Task: estimate the r²SCAN+rVV10 result for BaAg6Bi2 (P4/mmm).
Answer: Ba 5p orbital occupancy per atom 6.0, centre of gravity of the occupied Ba 5p states with respect to the Fermi energy -14.19 eV, Ag 4d orbital occupancy per atom 9.9, centre of gravity of the occupied Ag 4d states with respect to the Fermi energy -4.75 eV, Bi 6s orbital occupancy per atom 1.8 and centre of gravity of the occupied Bi 6s states with respect to the Fermi energy -11.03 eV

Task: estimate the r²SCAN+U result for K3PuO4 (Cmmm).
Answer: K 3p orbital occupancy per atom 5.9, mean energy of the filled potassium 3p states measured from the valence band edge -13.09 eV, Pu 6d orbital occupancy per atom 1.5, mean energy of the filled plutonium 6d states measured from the valence band edge -2.99 eV, Pu 5f orbital occupancy per atom 4.8 and mean energy of the filled plutonium 5f states measured from the valence band edge -1.46 eV

Q: What does r2SCAN meta-GGA give for AcMnIO6 (P312)?
A: The Mn 3d orbital occupancy per atom is 5.2, the mean energy of the filled manganese 3d states measured from the valence band edge is -1.90 eV, the Ac 6d orbital occupancy per atom is 0.9, the mean energy of the filled actinium 6d states measured from the valence band edge is -4.97 eV, the Ac 5f orbital occupancy per atom is 0.4 and the mean energy of the filled actinium 5f states measured from the valence band edge is -4.36 eV.

Task: estimate the r2SCAN meta-GGA result for KSiBO4 (P31c).
Answer: O 2p orbital occupancy per atom 5.1 and mean energy of the filled oxygen 2p states measured from the valence band edge -3.04 eV

Q: What does r2SCAN meta-GGA give for Ba2RhPt (Amm2)?
A: The Ba 5p orbital occupancy per atom is 6.0, the centre of gravity of the occupied Ba 5p states with respect to the Fermi energy is -13.89 eV, the Rh 4d orbital occupancy per atom is 8.7, the centre of gravity of the occupied Rh 4d states with respect to the Fermi energy is -1.77 eV, the Pt 5d orbital occupancy per atom is 9.3 and the centre of gravity of the occupied Pt 5d states with respect to the Fermi energy is -3.03 eV.

Task: estimate the r²SCAN+rVV10 result for KNa2BiCl6 (R3).
Answer: K 3p orbital occupancy per atom 6.0, mean energy of the filled potassium 3p states measured from the valence band edge -11.34 eV, Bi 6s orbital occupancy per atom 2.0, mean energy of the filled bismuth 6s states measured from the valence band edge -8.59 eV, Bi 6p orbital occupancy per atom 1.8 and Cl 3p orbital occupancy per atom 5.6

Q: What does r2SCAN meta-GGA give for BaNiZn2 (Cmcm)?
A: The Ba 5p orbital occupancy per atom is 6.0, the centre of gravity of the occupied Ba 5p states with respect to the Fermi energy is -13.96 eV, the Ni 3d orbital occupancy per atom is 9.2, the centre of gravity of the occupied Ni 3d states with respect to the Fermi energy is -1.58 eV, the Zn 3d orbital occupancy per atom is 10 and the centre of gravity of the occupied Zn 3d states with respect to the Fermi energy is -7.33 eV.

Task: estimate the r2SCAN meta-GGA result for HfFeCoSn (F-43m).
Answer: Sn 5s orbital occupancy per atom 1.3, centre of gravity of the occupied Sn 5s states with respect to the Fermi energy -8.90 eV, Sn 5p orbital occupancy per atom 3.1 and centre of gravity of the occupied Sn 5p states with respect to the Fermi energy -4.05 eV

Task: estimate the r2SCAN meta-GGA result for Li2YAtO6 (R-3).
Answer: Y 4d orbital occupancy per atom 1.1, mean energy of the filled yttrium 4d states measured from the valence band edge -2.42 eV, At 6p orbital occupancy per atom 1.5, mean energy of the filled astatine 6p states measured from the valence band edge -5.07 eV, O 2p orbital occupancy per atom 5.0 and mean energy of the filled oxygen 2p states measured from the valence band edge -1.60 eV

Task: estimate the r²SCAN+rVV10 result for C28H22CuN8O6 (P-1).
Answer: N 2p orbital occupancy per atom 3.6, mean energy of the filled nitrogen 2p states measured from the valence band edge -4.68 eV, H 1s orbital occupancy per atom 0.6 and mean energy of the filled hydrogen 1s states measured from the valence band edge -6.36 eV

Task: estimate the r2SCAN meta-GGA result for Pu2Rh2In (P4/mbm).
Answer: In 5s orbital occupancy per atom 1.0, centre of gravity of the occupied In 5s states with respect to the Fermi energy -5.76 eV, In 5p orbital occupancy per atom 1.7 and centre of gravity of the occupied In 5p states with respect to the Fermi energy -2.39 eV

Q: What does r2SCAN meta-GGA give for La3Co2Ga4 (C2/m)?
A: The Ga 4s orbital occupancy per atom is 1.2, the centre of gravity of the occupied Ga 4s states with respect to the Fermi energy is -6.33 eV, the Ga 4p orbital occupancy per atom is 2.2 and the centre of gravity of the occupied Ga 4p states with respect to the Fermi energy is -2.11 eV.

Q: What does r²SCAN+U+rVV10 give for MnInIBr4 (C2/m)?
A: The Mn 3d orbital occupancy per atom is 5.2, the mean energy of the filled manganese 3d states measured from the valence band edge is -3.54 eV, the In 5s orbital occupancy per atom is 0.9, the mean energy of the filled indium 5s states measured from the valence band edge is -6.33 eV, the In 5p orbital occupancy per atom is 1.4 and the I 5p orbital occupancy per atom is 5.5.

Task: estimate the r²SCAN+rVV10 result for Y(HSeO3)(SeO3)·2H2O (P212121).
Answer: Y 4d orbital occupancy per atom 1.1, mean energy of the filled yttrium 4d states measured from the valence band edge -3.10 eV, H 1s orbital occupancy per atom 0.4, mean energy of the filled hydrogen 1s states measured from the valence band edge -6.32 eV, Se 4p orbital occupancy per atom 2.1 and mean energy of the filled selenium 4p states measured from the valence band edge -4.50 eV

Q: What does r2SCAN meta-GGA give for YZnGa2 (Cmcm)?
A: The Ga 4p orbital occupancy per atom is 2.5 and the centre of gravity of the occupied Ga 4p states with respect to the Fermi energy is -3.25 eV.

Q: What does r2SCAN meta-GGA give for Sc4Hf3O12 (P1)?
A: The Sc 3d orbital occupancy per atom is 1.2, the mean energy of the filled scandium 3d states measured from the valence band edge is -2.48 eV, the Hf 5d orbital occupancy per atom is 1.7, the mean energy of the filled hafnium 5d states measured from the valence band edge is -3.14 eV, the O 2p orbital occupancy per atom is 5.0 and the mean energy of the filled oxygen 2p states measured from the valence band edge is -2.04 eV.

Task: estimate the r2SCAN meta-GGA result for SiO2 (Ibam).
Answer: Si 3p orbital occupancy per atom 0.9, mean energy of the filled silicon 3p states measured from the valence band edge -4.63 eV, O 2p orbital occupancy per atom 5.2 and mean energy of the filled oxygen 2p states measured from the valence band edge -2.76 eV

Task: estimate the r2SCAN meta-GGA result for PdGe2 (Cmce).
Answer: Pd 4d orbital occupancy per atom 9.2, centre of gravity of the occupied Pd 4d states with respect to the Fermi energy -4.15 eV, Ge 4s orbital occupancy per atom 1.5, centre of gravity of the occupied Ge 4s states with respect to the Fermi energy -8.39 eV, Ge 4p orbital occupancy per atom 2.5 and centre of gravity of the occupied Ge 4p states with respect to the Fermi energy -3.93 eV

Q: What does r2SCAN meta-GGA give for Zn6Ga12Al (R-3)?
A: The Al 3p orbital occupancy per atom is 2.2 and the centre of gravity of the occupied Al 3p states with respect to the Fermi energy is -4.18 eV.

Task: estimate the r2SCAN meta-GGA result for SrPdAuGa2 (P4/nmm).
Answer: Pd 4d orbital occupancy per atom 9.4, centre of gravity of the occupied Pd 4d states with respect to the Fermi energy -3.35 eV, Au 5d orbital occupancy per atom 9.6, centre of gravity of the occupied Au 5d states with respect to the Fermi energy -5.15 eV, Ga 4s orbital occupancy per atom 1.4 and centre of gravity of the occupied Ga 4s states with respect to the Fermi energy -6.36 eV

Task: estimate the r2SCAN meta-GGA result for ScNiZn (Cmcm).
Answer: Sc 3d orbital occupancy per atom 2.0, centre of gravity of the occupied Sc 3d states with respect to the Fermi energy -1.86 eV, Ni 3d orbital occupancy per atom 8.9, centre of gravity of the occupied Ni 3d states with respect to the Fermi energy -1.98 eV, Zn 3d orbital occupancy per atom 9.9 and centre of gravity of the occupied Zn 3d states with respect to the Fermi energy -7.42 eV

Task: estimate the r2SCAN meta-GGA result for U3Ru4Al12 (P6_3/mmc).
Answer: U 6d orbital occupancy per atom 3.1, centre of gravity of the occupied U 6d states with respect to the Fermi energy -2.61 eV, U 5f orbital occupancy per atom 2.8, centre of gravity of the occupied U 5f states with respect to the Fermi energy -0.72 eV, Ru 4d orbital occupancy per atom 7.6 and centre of gravity of the occupied Ru 4d states with respect to the Fermi energy -2.48 eV

Task: estimate the r2SCAN meta-GGA result for TlCrO4F (C2/m).
Answer: O 2p orbital occupancy per atom 4.7, mean energy of the filled oxygen 2p states measured from the valence band edge -1.92 eV, F 2p orbital occupancy per atom 5.6 and mean energy of the filled fluorine 2p states measured from the valence band edge -2.17 eV

Task: estimate the r2SCAN meta-GGA result for ordered Ga0.2Al0.8P (Imm2).
Answer: Ga 4s orbital occupancy per atom 1.0, mean energy of the filled gallium 4s states measured from the valence band edge -6.82 eV, Ga 4p orbital occupancy per atom 1.8, Al 3p orbital occupancy per atom 1.7, P 3p orbital occupancy per atom 3.9 and mean energy of the filled phosphorus 3p states measured from the valence band edge -2.55 eV